DFT results

Crystal, Symmetry, Theory, Result
orthorhombic La3Ni2Rh2Ge4, Immm, DFT (r2SCAN), ε2 at 3 eV excluding the intraband (Drude) term 11; ε2 at 5 eV excluding the intraband (Drude) term 8.4
tetragonal MnPtZnGa, I-4m2, DFT (r2SCAN), ε2 at 3 eV excluding the intraband (Drude) term 16; ε2 at 5 eV excluding the intraband (Drude) term 7.9
SrRuGe3, I4mm, DFT (r2SCAN), ε2 at 3 eV excluding the intraband (Drude) term 12; ε2 at 5 eV excluding the intraband (Drude) term 9.4
monoclinic BaZn3Al3, P2_1/m, DFT (r2SCAN), ε2 at 3 eV excluding the intraband (Drude) term 16; ε2 at 5 eV excluding the intraband (Drude) term 3.6
Ti4TaRh5, P4/mmm, DFT (r2SCAN), ε2 at 3 eV excluding the intraband (Drude) term 20; ε2 at 5 eV excluding the intraband (Drude) term 13
monoclinic Sc4AuAsTe2, P2/m, DFT (r2SCAN), ε2 at 3 eV excluding the intraband (Drude) term 9.3; ε2 at 5 eV excluding the intraband (Drude) term 8.6
tetragonal Ni2PtGe, I4/mcm, DFT (r2SCAN), ε2 at 0.5 eV excluding the intraband (Drude) term 53; ε2 at 0.75 eV excluding the intraband (Drude) term 44; ε2 at 1 eV excluding the intraband (Drude) term 54; ε2 at 1.25 eV excluding the intraband (Drude) term 49; ε2 at 1.5 eV excluding the intraband (Drude) term 53; ε2 at 2 eV excluding the intraband (Drude) term 31
tetragonal CrRu2Ir, P4/mmm, DFT (r2SCAN), ε2 at 0.5 eV excluding the intraband (Drude) term 62; ε2 at 0.75 eV excluding the intraband (Drude) term 49; ε2 at 1 eV excluding the intraband (Drude) term 65; ε2 at 1.25 eV excluding the intraband (Drude) term 59; ε2 at 1.5 eV excluding the intraband (Drude) term 39; ε2 at 2 eV excluding the intraband (Drude) term 39
hexagonal YScPt4In2, P-6m2, DFT (r2SCAN), ε2 at 3 eV excluding the intraband (Drude) term 13; ε2 at 5 eV excluding the intraband (Drude) term 7.7
tetragonal SrPd2GaGe, P4/nmm, DFT (r2SCAN), ε2 at 3 eV excluding the intraband (Drude) term 4.6; ε2 at 5 eV excluding the intraband (Drude) term 5.3
tetragonal Ca2Ni4ZnSb3, P-4m2, DFT (r2SCAN), ε2 at 3 eV excluding the intraband (Drude) term 6.1; ε2 at 5 eV excluding the intraband (Drude) term 7.0
monoclinic Ca3Ga2, C2/c, DFT (r2SCAN), ε2 at 0.5 eV excluding the intraband (Drude) term 34; ε2 at 0.75 eV excluding the intraband (Drude) term 31; ε2 at 1 eV excluding the intraband (Drude) term 23; ε2 at 1.25 eV excluding the intraband (Drude) term 30; ε2 at 1.5 eV excluding the intraband (Drude) term 31; ε2 at 2 eV excluding the intraband (Drude) term 13